Simulation summary

Task: estimate the r2SCAN+rVV10 result for one Ar atom in non-crystalline silicon oxycarbide containing 9 atom % C but no H (simulation cell Si42C10O64) (at one cell's bottleneck, in a ring of 10 Si, 1 C and 9 O atoms, centred 2.33 Å from the nearest atom of the undisturbed glass, closest contact Ar to O 2.57 Å) (remark: the glass is a bond-switching model).
Answer: length of the diffusive jump over the energy barrier 5.9 angstrom, max net atomic shift over the hop (glass atoms only) 0.2 angstrom, single-hop migration barrier from the shallower site (coarser settings) 1.18 eV and single-hop migration barrier from the deeper site (coarser settings) 1.18 eV

Q: What does r2SCAN+rVV10 give for one CO2 molecule in a-SiCN:H (39 at.% H, Si36N22C28H54) (at one cell's bottleneck, in a ring of 13 Si, 10 C and 3 N atoms, centred 1.98 Å from the nearest atom of the undisturbed glass, closest contact O to H 2.27 Å) (remark: the glass is a bond-switching model; for the intact gas, which may also react with the glass)?
A: The length of the diffusive jump over the energy barrier is 3.1 angstrom, the max net atomic shift over the hop (glass atoms only) is 0.7 angstrom, the single-hop migration barrier from the shallower site (coarser settings) is 0.05 eV and the single-hop migration barrier from the deeper site (coarser settings) is 0.63 eV.

Q: What does r2SCAN+rVV10 give for one He atom in amorphous HfO2 (at one cell's bottleneck, in a ring of 5 Hf and 5 O atoms, centred 0.93 Å from the nearest atom of the undisturbed glass, closest contact He to Hf 1.95 Å) (remark: a learned potential made the glass; bonds of the glass change)?
A: The length of the diffusive jump over the energy barrier is 5.5 angstrom, the max net atomic shift over the hop (glass atoms only) is 0.4 angstrom, the single-hop migration barrier from the shallower site (coarser settings) is 0.62 eV and the single-hop migration barrier from the deeper site (coarser settings) is 0.75 eV.

Q: What does r2SCAN+rVV10 give for one N2 molecule in a-C:H (36 at.% H, C96H54) (at one cell's bottleneck, in a ring of 25 C atoms, centred 1.52 Å from the nearest atom of the undisturbed glass, closest contact N to H 2.10 Å) (remark: the glass is a bond-switching model; for the intact gas, which may also react with the glass)?
A: The length of the diffusive jump over the energy barrier is 7.9 angstrom, the max net atomic shift over the hop (glass atoms only) is 0.3 angstrom, the single-hop migration barrier from the shallower site (coarser settings) is 1.60 eV and the single-hop migration barrier from the deeper site (coarser settings) is 1.62 eV.

Q: What does r2SCAN+rVV10 give for one He atom in hydrogenated amorphous silicon nitride (SiN:H) with 20% H (modelled as Si44N62H26) (at one cell's bottleneck, in a ring of 9 Si and 9 N atoms, centred 1.5 Å from the nearest atom of the undisturbed glass, closest contact He to H 1.73 Å) (remark: the glass is a bond-switching model)?
A: The length of the diffusive jump over the energy barrier is 4.4 angstrom, the max net atomic shift over the hop (glass atoms only) is 0.1 angstrom, the single-hop migration barrier from the shallower site (coarser settings) is 0.35 eV and the single-hop migration barrier from the deeper site (coarser settings) is 0.45 eV.

Q: What does r2SCAN+rVV10 give for one Kr atom in a-Si2N2O (at one cell's bottleneck, in a ring of 5 Si, 4 N and 1 O atoms, centred 2.04 Å from the nearest atom of the undisturbed glass, closest contact Kr to Si 2.46 Å) (remark: a learned potential made the glass)?
A: The length of the diffusive jump over the energy barrier is 5.3 angstrom, the max net atomic shift over the hop (glass atoms only) is 0.8 angstrom, the single-hop migration barrier from the shallower site (coarser settings) is 2.82 eV and the single-hop migration barrier from the deeper site (coarser settings) is 4.42 eV.

Q: What does r2SCAN+rVV10 give for one Ne atom in a-AlN (at one cell's bottleneck, in a ring of 4 Al and 4 N atoms, centred 1.24 Å from the nearest atom of the undisturbed glass, closest contact Ne to Al 1.94 Å) (remark: a learned potential made the glass; bonds of the glass change)?
A: The length of the diffusive jump over the energy barrier is 3.4 angstrom, the max net atomic shift over the hop (glass atoms only) is 0.9 angstrom, the single-hop migration barrier from the shallower site (coarser settings) is 1.41 eV and the single-hop migration barrier from the deeper site (coarser settings) is 1.96 eV.

Task: estimate the r2SCAN+rVV10 result for one H2 molecule in amorphous SiOₓ with x = 1.75 (modelled as Si40O70) (at one cell's bottleneck, in a ring of 8 Si and 7 O atoms, centred 2.19 Å from the nearest atom of the undisturbed glass, closest contact H to O 2.22 Å) (remark: the glass is a bond-switching model).
Answer: length of the diffusive jump over the energy barrier 6.7 angstrom, max net atomic shift over the hop (glass atoms only) 0.1 angstrom, single-hop migration barrier from the shallower site (coarser settings) 0.39 eV and single-hop migration barrier from the deeper site (coarser settings) 0.52 eV